With LC-ωPBE, we obtain for Mg2ZnN2 in I4/mmm (at 8 GPa) a calculated band gap of 6.05 eV. With HSE06, we obtain for LuZr3Al8 in P3m1 a calculated band gap of 0.00 eV.